DFT results

DFT-HSE06 predicts that a neutral Sc-on-Ir antisite in Sc3Ir2In3 (P-62m) (24-atom cell, from the pure elements) (remark: doubtful: it includes the strain energy of another functional's geometry) has a formation energy of 2.3 eV.

DFT-HSE06 predicts that a neutral Ni vacancy (14-fold site) in Ru2CoNi2Al5 (P4mm) (40-atom cell, from the pure elements) (remark: doubtful: it includes the strain energy of another functional's geometry) has a formation energy of 1.8 eV.